Q: What does r2SCAN meta-GGA give for Ca$_8$N$_4$S [F$\bar{4}$3m]?
A: The high-frequency dielectric constant is 7.59, the ionic dielectric constant is 7.56, the refraction index is 2.75, the n$_{max}$ − n$_{min}$ is 0.000, the optical reflectivity at photon energies below E$_g$ is 0.218 and the high-frequency polarizability α$_∞$ is 47.9 Å³ per formula unit.

Q: What does r2SCAN meta-GGA give for NbCa$_2$N$_3$ [C2/c] (remark: has imaginary modes)?
A: The high-frequency dielectric constant is 6.11, the refraction index is 2.47, the n$_{max}$ − n$_{min}$ is 0.388, the optical reflectivity at photon energies below E$_g$ is 0.180, the high-frequency polarizability α$_∞$ is 13.9 Å³ per formula unit and the largest ω$_{LO}$ among the polar modes is 784 cm-1.

Q: What does HSE06 hybrid DFT give for half-Heusler TbNiSb [F-43m]?
A: The high-frequency dielectric constant is 15.3, the refraction index is 3.91, the n$_{max}$ − n$_{min}$ is 0.000, the optical reflectivity at photon energies below E$_g$ is 0.351 and the high-frequency polarizability α$_∞$ is 12.5 Å³ per formula unit.

Q: What does HSE06 hybrid DFT give for NbGa$_5$La$_3$O$_{14}$ [C2]?
A: The high-frequency dielectric constant is 3.82, the refraction index is 1.95, the n$_{max}$ − n$_{min}$ is 0.064, the optical reflectivity at photon energies below E$_g$ is 0.104 and the high-frequency polarizability α$_∞$ is 35.3 Å³ per formula unit.

Q: What does HSE06 hybrid DFT give for Ga$_2$SbP [I$\bar{4}$2d]?
A: The high-frequency dielectric constant is 11.4, the refraction index is 3.38, the n$_{max}$ − n$_{min}$ is 0.001, the optical reflectivity at photon energies below E$_g$ is 0.295 and the high-frequency polarizability α$_∞$ is 17.9 Å³ per formula unit.

Task: estimate the r2SCAN meta-GGA result for YOS [Cmce].
Answer: high-frequency dielectric constant 5.51, ionic dielectric constant 8.73, refraction index 2.35, n$_{max}$ − n$_{min}$ 0.361, optical reflectivity at photon energies below E$_g$ 0.162 and high-frequency polarizability α$_∞$ 7.14 Å³ per formula unit

Task: estimate the r²SCAN and r²SCAN+rVV10 result for BiAl2Sb [I-42d, no. 122].
Answer: high-frequency dielectric constant 12.0, ionic dielectric constant 1.37, refraction index 3.47, n$_{max}$ − n$_{min}$ 0.001, optical reflectivity at photon energies below E$_g$ 0.305 and high-frequency polarizability α$_∞$ 22.9 Å³ per formula unit

Task: estimate the r2SCAN meta-GGA result for Sr2ZrSnO6 [Fm-3m] (remark: has imaginary modes).
Answer: high-frequency dielectric constant 3.96, refraction index 1.99, n$_{max}$ − n$_{min}$ 0.000, optical reflectivity at photon energies below E$_g$ 0.109, high-frequency polarizability α$_∞$ 16.4 Å³ per formula unit and largest ω$_{LO}$ among the polar modes 782 cm-1

Task: estimate the r2SCAN meta-GGA result for cubic double perovskite TaBiBa$_2$O$_6$ (remark: has imaginary modes).
Answer: high-frequency dielectric constant 5.05, refraction index 2.25, n$_{max}$ − n$_{min}$ 0.000, optical reflectivity at photon energies below E$_g$ 0.148, high-frequency polarizability α$_∞$ 21.9 Å³ per formula unit and largest ω$_{LO}$ among the polar modes 665 cm-1

Q: What does HSE06 hybrid DFT give for Ga$_2$TeS$_2$ [I4$_1$md]?
A: The high-frequency dielectric constant is 5.77, the refraction index is 2.40, the n$_{max}$ − n$_{min}$ is 0.070, the optical reflectivity at photon energies below E$_g$ is 0.170 and the high-frequency polarizability α$_∞$ is 18.6 Å³ per formula unit.

Q: What does r²SCAN and r²SCAN+rVV10 give for SnOF$_2$ [Pca2$_1$]?
A: The high-frequency dielectric constant is 2.95, the ionic dielectric constant is 8.41, the refraction index is 1.72, the n$_{max}$ − n$_{min}$ is 0.134, the optical reflectivity at photon energies below E$_g$ is 0.070 and the high-frequency polarizability α$_∞$ is 4.71 Å³ per formula unit.

Q: What does HSE06 hybrid DFT give for RuInO$_4$ [P2$_1$/c]?
A: The high-frequency dielectric constant is 7.61, the refraction index is 2.76, the n$_{max}$ − n$_{min}$ is 0.341, the optical reflectivity at photon energies below E$_g$ is 0.219 and the high-frequency polarizability α$_∞$ is 11.5 Å³ per formula unit.

Task: estimate the HSE06 hybrid DFT result for SrHfO3 [Cmcm].
Answer: high-frequency dielectric constant 3.88, refraction index 1.97, n$_{max}$ − n$_{min}$ 0.016, optical reflectivity at photon energies below E$_g$ 0.107 and high-frequency polarizability α$_∞$ 8.00 Å³ per formula unit

Q: What does HSE06 hybrid DFT give for Fe$_4$SrBaO$_8$ [P$\bar{3}$1m]?
A: The high-frequency dielectric constant is 3.83, the refraction index is 1.96, the n$_{max}$ − n$_{min}$ is 0.111, the optical reflectivity at photon energies below E$_g$ is 0.105 and the high-frequency polarizability α$_∞$ is 24.2 Å³ per formula unit.

Task: estimate the r²SCAN and r²SCAN+rVV10 result for AlCuTe$_2$ [Pm].
Answer: high-frequency dielectric constant 7.66, ionic dielectric constant 2.65, refraction index 2.77, n$_{max}$ − n$_{min}$ 0.291, optical reflectivity at photon energies below E$_g$ 0.220 and high-frequency polarizability α$_∞$ 17.4 Å³ per formula unit
In experiments on AlCuTe2 (chalcopyrite, I-42d), the refractive index is 3.3.

Q: What does HSE06 hybrid DFT give for C$_6$H$_8$N$_2$NiO$_4$S [Cmcm]?
A: The high-frequency dielectric constant is 3.12, the refraction index is 1.77, the n$_{max}$ − n$_{min}$ is 0.201, the optical reflectivity at photon energies below E$_g$ is 0.077 and the high-frequency polarizability α$_∞$ is 18.4 Å³ per formula unit.

Task: estimate the r2SCAN meta-GGA result for Mo$_2$YLiO$_8$ [P$\bar{1}$].
Answer: high-frequency dielectric constant 3.70, ionic dielectric constant 8.30, refraction index 1.92, n$_{max}$ − n$_{min}$ 0.108, optical reflectivity at photon energies below E$_g$ 0.100 and high-frequency polarizability α$_∞$ 17.6 Å³ per formula unit

Task: estimate the r2SCAN meta-GGA result for KSbF6 [P42/mcm] (remark: has imaginary modes).
Answer: high-frequency dielectric constant 1.89, ionic dielectric constant 3.99, refraction index 1.38, n$_{max}$ − n$_{min}$ 0.003, optical reflectivity at photon energies below E$_g$ 0.025 and high-frequency polarizability α$_∞$ 7.28 Å³ per formula unit

Task: estimate the HSE06 hybrid DFT result for BeZn$_3$O$_4$ [I$\bar{4}$2m].
Answer: high-frequency dielectric constant 3.58, refraction index 1.89, n$_{max}$ − n$_{min}$ 0.000, optical reflectivity at photon energies below E$_g$ 0.095 and high-frequency polarizability α$_∞$ 9.09 Å³ per formula unit

Task: estimate the r2SCAN meta-GGA result for tetragonal YOF.
Answer: high-frequency dielectric constant 3.21, ionic dielectric constant 10.4, refraction index 1.79, n$_{max}$ − n$_{min}$ 0.122, optical reflectivity at photon energies below E$_g$ 0.080 and high-frequency polarizability α$_∞$ 4.05 Å³ per formula unit
When it is measured, the refractive index is 1.682 (tetragonal, at 589 nm, least principal value).

Task: estimate the HSE06 hybrid DFT result for AlBa$_3$O$_4$F [Pnma].
Answer: high-frequency dielectric constant 3.26, refraction index 1.80, n$_{max}$ − n$_{min}$ 0.030, optical reflectivity at photon energies below E$_g$ 0.082 and high-frequency polarizability α$_∞$ 15.8 Å³ per formula unit

Task: estimate the PBEsol+U result for rhombohedral MnNiLa$_2$O$_6$ [R$\bar{3}$].
Answer: high-frequency dielectric constant 6.91, ionic dielectric constant 19.7, refraction index 2.63, n$_{max}$ − n$_{min}$ 0.055, optical reflectivity at photon energies below E$_g$ 0.201 and high-frequency polarizability α$_∞$ 18.2 Å³ per formula unit

Task: estimate the r²SCAN and HSE06 result for thiospinel CoRh2S4 [Fd-3m].
Answer: high-frequency dielectric constant 12.2, ionic dielectric constant 1.93, refraction index 3.49, n$_{max}$ − n$_{min}$ 0.000, optical reflectivity at photon energies below E$_g$ 0.308 and high-frequency polarizability α$_∞$ 22.3 Å³ per formula unit

Q: What does r²SCAN and r²SCAN+rVV10 give for WSeS [P$\bar{6}$m2]?
A: The high-frequency dielectric constant is 11.3, the ionic dielectric constant is 0.08, the refraction index is 3.36, the n$_{max}$ − n$_{min}$ is 1.305, the optical reflectivity at photon energies below E$_g$ is 0.293 and the high-frequency polarizability α$_∞$ is 10.7 Å³ per formula unit.